Computed values

GGA-PBEsol run on Mg3BN3 (space group P4/mmm) (remark: without LO-TO splitting) finished: highest phonon wavenumber at q = 0 (without LO–TO splitting) = 1740 cm^-1
mTASK run on Al₆PAs₄Sb (space group No. 156) finished: calculated smallest valence-to-conduction band gap at the same k-point = 2.069 eV